Computed values

| compound | space group | functional | electrons per atom (filled shells, Y 4d) | band centre from the Fermi level (filled shells, Y 4d) [eV] | electrons per atom (filled shells, Ir 5d) | band centre from the Fermi level (filled shells, Ir 5d) [eV] | electrons per atom (filled shells, Ag 4d) | band centre from the Fermi level (filled shells, Ag 4d) [eV] |
|---|---|---|---|---|---|---|---|---|
| Y3Ir2Ag | No. 123 | r²SCAN | 2.1 | -2.66 | 8.1 | -2.66 | 9.8 | -5.27 |